First-principles data

Compound  Symmetry  Theory  Lowest optical phonon at the zone centre (negative if imaginary) [cm⁻¹]
Nb-Ag compound Nb5Ag  Cmmm, orthorhombic  MACE-MPA-0 (machine-learned potential)  73.82